First-principles data

With DFT-HSE06, we obtain for a Li atom occupying a Pd lattice site (site 3 of 4) in titanium palladium germanide Ti₂Pd₉Ge (P4/mmm, No. 123) (site fraction 1/36) a substitution energy of 0.61 eV. Calculations on a Ti atom occupying a Ta lattice site (site 3 of 3) in hafnium tantalum carbide HfTa₅C₆ (C2/m, No. 12) (site fraction 1/15) with SevenNet-l3i5 (machine-learned potential) yield a substitution energy of -0.86 eV. With PET-OMAD-S (machine-learned potential), we obtain for a Zn atom occupying an In lattice site (next to 4 As) in Ga₃In₃As₅Sb (Pmm2, No. 25) (site fraction 1/6) a substitution energy of 0.27 eV. With DFT-r2SCAN, we obtain for an Ag atom occupying a Cu lattice site in yttrium copper telluride Y₅CuTe₄ (I4/m, No. 87) (site fraction 1/4) a substitution energy of -0.04 eV. With r²SCAN+SOC, we obtain for a Sn atom occupying an Al lattice site in AlGa₃BAs₅ (Imm2, No. 44) (site fraction 1/5) (remark: doubtful: it includes the strain energy of another functional's geometry) a substitution energy of 1.90 eV. Calculations on a Pb atom occupying an Ag lattice site (next to 5 Ag and 7 Al) in Ag₄Al₅ intermetallic (C2/m, No. 12) (site fraction 1/12) with DFT-PBEsol (remark: doubtful) yield a substitution energy of 1.13 eV. Calculations on a Sn atom occupying a Si lattice site in Ag₂SiS₃ (Cmc2₁, No. 36) (site fraction 1/6) with DFT-PBEsol yield a substitution energy of 0.96 eV. Calculations on a Te atom occupying a Br lattice site in zinc-blende LiBr (site fraction 1/27) with r²SCAN+D3(BJ)-ATM (remark: doubtful: the run may have ended in a false, metastable or unconverged electronic or spin state) yield a substitution energy of 3.73 eV. With r²SCAN+rVV10, we obtain for a Mg atom occupying a Na lattice site in sodium tin fluoride Na₂SnF₆ (P3̄1m, No. 162) (site fraction 1/6) a substitution energy of 0.43 eV. Calculations on a Sb atom occupying a P lattice site (site 1 of 4) in GaIn₃P₂As₂ (R3m, No. 160) (site fraction 1/12) with PET-OMAD-S (machine-learned potential) yield a substitution energy of 0.52 eV. Calculations on a W atom occupying a Cr lattice site in CrFeIr₂ intermetallic (Pmm2, No. 25) (site fraction 1/8) with OFR2 (remark: doubtful: it includes the strain energy of another functional's geometry) yield a substitution energy of 0.23 eV. With DFT-PBEsol, we obtain for a W atom occupying a Hf lattice site (3-fold site) in Hf₈CN₄ (R3̄m, No. 166) (site fraction 1/32) a substitution energy of 2.04 eV.